First-principles data

r2SCAN+rVV10 predicts that Ge46In6Se48 glass (remark: a learned potential made the glass; this method failed its lab check; its conductivities tend to be low) has a vibrational thermal conductivity at 600 K in the Allen–Feldman model of 0.219 W m-1 K-1.

r2SCAN+rVV10 predicts that amorphous Ti76La24 oxide (remark: a learned potential made the glass; this method failed its lab check; its conductivities tend to be low) has a vibrational thermal conductivity at 100 K in the Allen–Feldman model of 0.439 W m-1 K-1, a vibrational thermal conductivity at 150 K in the Allen–Feldman model of 0.633 W m-1 K-1, a vibrational thermal conductivity at 200 K in the Allen–Feldman model of 0.776 W m-1 K-1, a vibrational thermal conductivity at 250 K in the Allen–Feldman model of 0.878 W m-1 K-1, a vibrational thermal conductivity at 400 K in the Allen–Feldman model of 1.04 W m-1 K-1 and a vibrational thermal conductivity at 500 K in the Allen–Feldman model of 1.10 W m-1 K-1.

r2SCAN+rVV10 gives glassy (In2O3)0.342(SiO2)0.349(SnO2)0.309 (remark: a learned potential made the glass; this method failed its lab check; its conductivities tend to be low) a vibrational thermal conductivity at 600 K in the Allen–Feldman model of 0.727 W m-1 K-1.

r2SCAN+rVV10 gives B–C–H glass (10 at.% B, 58 at.% C and 32 at.% H, ρ = 2.536 g/cm³) (remark: a learned potential made the glass; the glass is under strong stress; this method failed its lab check; its conductivities tend to be low) a vibrational thermal conductivity at 100 K in the Allen–Feldman model of 0.431 W m-1 K-1, a vibrational thermal conductivity at 150 K in the Allen–Feldman model of 0.788 W m-1 K-1, a vibrational thermal conductivity at 200 K in the Allen–Feldman model of 1.13 W m-1 K-1, a vibrational thermal conductivity at 250 K in the Allen–Feldman model of 1.43 W m-1 K-1, a vibrational thermal conductivity at 400 K in the Allen–Feldman model of 2.08 W m-1 K-1 and a vibrational thermal conductivity at 500 K in the Allen–Feldman model of 2.35 W m-1 K-1.

r2SCAN+rVV10 predicts that Al0.76La0.16Ti0.08O1.54 glass (remark: a learned potential made the glass; this method failed its lab check; its conductivities tend to be low) has a vibrational thermal conductivity at 600 K in the Allen–Feldman model of 1.39 W m-1 K-1.

r2SCAN+rVV10 gives Sb16Se15Te69 glass (remark: a learned potential made the glass; this method failed its lab check; its conductivities tend to be low) a vibrational thermal conductivity at 600 K in the Allen–Feldman model of 0.150 W m-1 K-1.

r2SCAN+rVV10 gives Ta0.35Te0.65O2.175 glass (remark: a learned potential made the glass; this method failed its lab check; its conductivities tend to be low) a vibrational thermal conductivity at 100 K in the Allen–Feldman model of 0.307 W m-1 K-1, a vibrational thermal conductivity at 150 K in the Allen–Feldman model of 0.405 W m-1 K-1, a vibrational thermal conductivity at 200 K in the Allen–Feldman model of 0.475 W m-1 K-1, a vibrational thermal conductivity at 250 K in the Allen–Feldman model of 0.526 W m-1 K-1, a vibrational thermal conductivity at 400 K in the Allen–Feldman model of 0.611 W m-1 K-1 and a vibrational thermal conductivity at 500 K in the Allen–Feldman model of 0.638 W m-1 K-1.

r2SCAN+rVV10 gives Hf0.56Zr0.39Ti0.05O2 glass (remark: a learned potential made the glass; this method failed its lab check; its conductivities tend to be low) a vibrational thermal conductivity at 100 K in the Allen–Feldman model of 0.424 W m-1 K-1, a vibrational thermal conductivity at 150 K in the Allen–Feldman model of 0.597 W m-1 K-1, a vibrational thermal conductivity at 200 K in the Allen–Feldman model of 0.728 W m-1 K-1, a vibrational thermal conductivity at 250 K in the Allen–Feldman model of 0.823 W m-1 K-1, a vibrational thermal conductivity at 400 K in the Allen–Feldman model of 0.975 W m-1 K-1 and a vibrational thermal conductivity at 500 K in the Allen–Feldman model of 1.02 W m-1 K-1.

r2SCAN+rVV10 gives amorphous Si89Ca11 oxide (remark: a learned potential made the glass; this method failed its lab check; its conductivities tend to be low) a vibrational thermal conductivity at 100 K in the Allen–Feldman model of 0.462 W m-1 K-1, a vibrational thermal conductivity at 150 K in the Allen–Feldman model of 0.640 W m-1 K-1, a vibrational thermal conductivity at 200 K in the Allen–Feldman model of 0.763 W m-1 K-1, a vibrational thermal conductivity at 250 K in the Allen–Feldman model of 0.852 W m-1 K-1, a vibrational thermal conductivity at 400 K in the Allen–Feldman model of 1.01 W m-1 K-1 and a vibrational thermal conductivity at 500 K in the Allen–Feldman model of 1.07 W m-1 K-1.

r2SCAN+rVV10 gives Ta0.71Hf0.29O2.355 glass (remark: a learned potential made the glass; this method failed its lab check; its conductivities tend to be low) a vibrational thermal conductivity at 600 K in the Allen–Feldman model of 0.842 W m-1 K-1.

r2SCAN+rVV10 predicts that Si0.84Ca0.09B0.07O1.875 glass (remark: a learned potential made the glass; this method failed its lab check; its conductivities tend to be low) has a vibrational thermal conductivity at 600 K in the Allen–Feldman model of 1.09 W m-1 K-1.

r2SCAN+rVV10 gives amorphous Ge40Se52Te8 (remark: a learned potential made the glass; this method failed its lab check; its conductivities tend to be low) a vibrational thermal conductivity at 600 K in the Allen–Feldman model of 0.165 W m-1 K-1.

r2SCAN+rVV10 gives Se0.5As0.3Ge0.2 glass (remark: a learned potential made the glass; this method failed its lab check; its conductivities tend to be low) a vibrational thermal conductivity at 600 K in the Allen–Feldman model of 0.154 W m-1 K-1.

r2SCAN+rVV10 gives Ga11Ge40Se49 glass (remark: a learned potential made the glass; this method failed its lab check; its conductivities tend to be low) a vibrational thermal conductivity at 100 K in the Allen–Feldman model of 0.189 W m-1 K-1, a vibrational thermal conductivity at 150 K in the Allen–Feldman model of 0.205 W m-1 K-1, a vibrational thermal conductivity at 200 K in the Allen–Feldman model of 0.212 W m-1 K-1, a vibrational thermal conductivity at 250 K in the Allen–Feldman model of 0.215 W m-1 K-1, a vibrational thermal conductivity at 400 K in the Allen–Feldman model of 0.219 W m-1 K-1 and a vibrational thermal conductivity at 500 K in the Allen–Feldman model of 0.220 W m-1 K-1.

r2SCAN+rVV10 predicts that Al0.78Y0.22O1.5 glass (remark: a learned potential made the glass; this method failed its lab check; its conductivities tend to be low) has a vibrational thermal conductivity at 600 K in the Allen–Feldman model of 1.41 W m-1 K-1.

r2SCAN+rVV10 predicts that Si–H glass (54 at.% Si and 46 at.% H, ρ = 1.704 g/cm³) (remark: a learned potential made the glass; this method failed its lab check; its conductivities tend to be low) has a vibrational thermal conductivity at 600 K in the Allen–Feldman model of 0.458 W m-1 K-1.

r2SCAN+rVV10 gives amorphous Ge20In8Se72 (remark: a learned potential made the glass; this method failed its lab check; its conductivities tend to be low) a vibrational thermal conductivity at 600 K in the Allen–Feldman model of 0.145 W m-1 K-1.

r2SCAN+rVV10 gives Si0.89Al0.11OxNy glass (N/(N+O) = 0.85) (remark: a learned potential made the glass; this method failed its lab check; its conductivities tend to be low) a vibrational thermal conductivity at 600 K in the Allen–Feldman model of 1.78 W m-1 K-1.

r2SCAN+rVV10 gives amorphous Hf60Sc30Al10 oxynitride with 31% N (remark: a learned potential made the glass; this method failed its lab check; its conductivities tend to be low) a vibrational thermal conductivity at 100 K in the Allen–Feldman model of 0.389 W m-1 K-1, a vibrational thermal conductivity at 150 K in the Allen–Feldman model of 0.548 W m-1 K-1, a vibrational thermal conductivity at 200 K in the Allen–Feldman model of 0.669 W m-1 K-1, a vibrational thermal conductivity at 250 K in the Allen–Feldman model of 0.758 W m-1 K-1, a vibrational thermal conductivity at 400 K in the Allen–Feldman model of 0.902 W m-1 K-1 and a vibrational thermal conductivity at 500 K in the Allen–Feldman model of 0.947 W m-1 K-1.

r2SCAN+rVV10 gives Ge32Sb15Te53 glass (remark: a learned potential made the glass; this method failed its lab check; its conductivities tend to be low) a vibrational thermal conductivity at 100 K in the Allen–Feldman model of 0.155 W m-1 K-1, a vibrational thermal conductivity at 150 K in the Allen–Feldman model of 0.162 W m-1 K-1, a vibrational thermal conductivity at 200 K in the Allen–Feldman model of 0.165 W m-1 K-1, a vibrational thermal conductivity at 250 K in the Allen–Feldman model of 0.166 W m-1 K-1, a vibrational thermal conductivity at 400 K in the Allen–Feldman model of 0.167 W m-1 K-1 and a vibrational thermal conductivity at 500 K in the Allen–Feldman model of 0.168 W m-1 K-1.

r2SCAN+rVV10 predicts that Ta0.56Ti0.44O2.28 glass (remark: a learned potential made the glass; this method failed its lab check; its conductivities tend to be low) has a vibrational thermal conductivity at 600 K in the Allen–Feldman model of 0.937 W m-1 K-1.

r2SCAN+rVV10 predicts that Hf0.77Si0.09Zr0.09Ta0.05O2.025 glass (remark: a learned potential made the glass; this method failed its lab check; its conductivities tend to be low) has a vibrational thermal conductivity at 100 K in the Allen–Feldman model of 0.409 W m-1 K-1, a vibrational thermal conductivity at 150 K in the Allen–Feldman model of 0.567 W m-1 K-1, a vibrational thermal conductivity at 200 K in the Allen–Feldman model of 0.688 W m-1 K-1, a vibrational thermal conductivity at 250 K in the Allen–Feldman model of 0.777 W m-1 K-1, a vibrational thermal conductivity at 400 K in the Allen–Feldman model of 0.923 W m-1 K-1 and a vibrational thermal conductivity at 500 K in the Allen–Feldman model of 0.969 W m-1 K-1.

r2SCAN+rVV10 predicts that amorphous Sc46Al33La21 oxide (remark: a learned potential made the glass; this method failed its lab check; its conductivities tend to be low) has a vibrational thermal conductivity at 100 K in the Allen–Feldman model of 0.447 W m-1 K-1, a vibrational thermal conductivity at 150 K in the Allen–Feldman model of 0.667 W m-1 K-1, a vibrational thermal conductivity at 200 K in the Allen–Feldman model of 0.828 W m-1 K-1, a vibrational thermal conductivity at 250 K in the Allen–Feldman model of 0.940 W m-1 K-1, a vibrational thermal conductivity at 400 K in the Allen–Feldman model of 1.12 W m-1 K-1 and a vibrational thermal conductivity at 500 K in the Allen–Feldman model of 1.17 W m-1 K-1.

r2SCAN+rVV10 gives W0.4Pb0.22Te0.38O2.18 glass (remark: a learned potential made the glass; this method failed its lab check; its conductivities tend to be low) a vibrational thermal conductivity at 600 K in the Allen–Feldman model of 0.484 W m-1 K-1.